Computed values

Compound, Space group, Theory, Result
BaMg2PNO8, #143, DFT (LDA), mean electron mass 0.51 m_e
InSbCl6, P312, RS-DDH, calculated widest gap near the Fermi level 4.609 eV; calculated gap between filled and empty levels 4.609 eV